Simulation summary

According to DFT-PBEsol, Ga3AlBN5 (R3m) has a volume of 10.1 Å³ per atom.